Calculated properties

Sc2PtAg (P4/mmm, tetragonal) / r2SCAN meta-GGA / ρ × λ (worst axis) 9.03 ×10⁻¹⁶ Ω m²
Ta4Pt3S16 (C2/m, monoclinic) / r2SCAN+rVV10 / formation energy from the elements -0.80 eV/atom
Ni5Si (Cm) / r2SCAN meta-GGA / magnetic polarization J 0.29 T / spin polarization at E_F -54 %
ludwigite-type MgFe2O2(BO3) / r2SCAN+U shifted to the HSE06 gap / refractive index n_a at 589 nm 1.17 / refractive index at 589 nm for light polarized along b 1.83 / index of refraction for c-polarized light (589 nm) 2.10
Nb3Pt4Ga2 (C2/m, monoclinic) / r2SCAN meta-GGA / C44 72.8 GPa / C55 110 GPa / C66 86.0 GPa / C15 -26.2 GPa / C25 -14.2 GPa / C35 18.6 GPa
La2Cu3SnGe4 (P-4m2) / r2SCAN meta-GGA / plasma frequency ω_p 3.19 eV / root-mean-square Fermi velocity 5.76 ×10⁵ m/s / interconnect figure of merit ρλ 31.5 ×10⁻¹⁶ Ω m² / ħω_p,min 1.31 eV / largest principal value of ω_p 3.80 eV / ρλ product along the best axis 23.1 ×10⁻¹⁶ Ω m²
Ti2VCuN (P4/mmm, tetragonal) / r2SCAN meta-GGA / net magnetic moment μ 0.00 Bohr magnetons per atom
MgV2O6 (Amm2, orthorhombic) / r2SCAN meta-GGA / density of states effective mass for electrons 3.2 m₀ / N_c at 300 K 1.4e+20 per cm³ / energy separation to the next conduction band 0.56 eV / m_h* 3.5 m₀ / hole DOS effective mass 10 m₀ / valence band effective density of states N_v at 300 K 8.2e+20 per cm³
Sm3Co11B4 (P6/mmm, hexagonal) / r2SCAN meta-GGA / average Sm Bader charge 1.45 e / average Co Bader charge -0.21 e / average B Bader charge -0.51 e
Tl2HgCl2 (Cmcm, orthorhombic) / r2SCAN+rVV10 / CBM effective mass 0.29 m₀
YZrFe4 (F-43m) / r2SCAN meta-GGA / EFG tensor eigenvalue V_zz for Y 0.00 ×10²¹ V/m² / EFG tensor eigenvalue V_zz for Zr 0.00 ×10²¹ V/m² / EFG tensor eigenvalue V_zz for Fe -5.86 ×10²¹ V/m² / EFG asymmetry parameter η at the Fe site 0.00
RbCu2BrCl2 (P21/m, monoclinic) / r2SCAN+rVV10 / density of states effective mass for electrons 0.46 m₀ / N_c at 300 K 7.7e+18 per cm³ / energy separation to the next conduction band 1.93 eV / m_h* 11 m₀ / hole DOS effective mass 12 m₀ / valence band effective density of states N_v at 300 K 9.8e+20 per cm³
Mg2Cu2Au3 (Cmmm, orthorhombic) / r2SCAN meta-GGA / DOS at E_F 0.29 per eV per atom
PbCdNiF6 (P-31c, trigonal) / r2SCAN+U / ⟨μ_spin(Ni)⟩ including induced moments 2 μ_B
BaMo2(P2O7)2 (C2/c) / r2SCAN+U / pressure coefficient of the band gap dE_g/dP 66.9 meV/GPa / computed derivative of the band gap with respect to ln V -3.92 eV / d ln μ/d ln V of the magnetic moment μ 0.01 / inverse volume compressibility 58.6 GPa
MnPd3Pt4 (C2/m, monoclinic) / r2SCAN meta-GGA / DOS at E_F 1.36 per eV per atom
Ti6SiAs2 (P-62m, hexagonal) / r2SCAN meta-GGA / formation energy from the elements -0.90 eV/atom
La3Ir2Zn9 (Immm, orthorhombic) / r2SCAN meta-GGA / n(La 5d) per atom summed over filled states 2.9 / E_F-referenced center of mass of the occupied La 5d partial DOS -2.32 eV / n(La 4f) per atom summed over filled states 0.2 / E_F-referenced center of mass of the occupied La 4f partial DOS -1.50 eV / n(Ir 5d) per atom summed over filled states 8.4 / E_F-referenced center of mass of the occupied Ir 5d partial DOS -2.24 eV
BaYb2I6 (P-31m) / r2SCAN+rVV10 / EFG tensor eigenvalue V_zz for I -12.6 ×10²¹ V/m² / EFG asymmetry parameter η at the I site 0.47 / I NQCC (absolute value) 210 MHz / frequency of the uppermost I NQR line 60.6 MHz
Ca3Pa2MgAs6 (C2/m, monoclinic) / r2SCAN+rVV10 / formation energy from the elements -1.28 eV/atom
Na2LiB5P2O14 (P21/m, monoclinic) / r2SCAN meta-GGA / ΔE(VB1–VB2) 0.00 eV
Cr3Te2S2 (C2/m, monoclinic) / r2SCAN meta-GGA / tellurium site moment -0.17 μ_B / sulfur site moment -0.11 μ_B
SrTeSe3 (Pnma, orthorhombic) / r2SCAN+rVV10 / formation energy from the elements -0.93 eV/atom
KLiTcF6 (P-31c) / r2SCAN shifted to the HSE06 gap / ordinary-ray index of refraction at a wavelength of 589 nm 1.49 / index of refraction for c-polarized light (589 nm) 1.48